Simulation summary

- Ag5SbS4 (Cmc21, No. 36): B3LYP (remark: it relaxed far from the starting structure) calculated smallest valence-to-conduction band separation at the same k-point 2.14 eV [expt.: band gap = 1.6 eV (stephanite)]
- Hg3Cs2S4 (Ibam, No. 72): revPBE+D3 calculated smallest valence-to-conduction band separation at the same k-point 1.92 eV [expt.: band gap = 2.81 eV (direct)]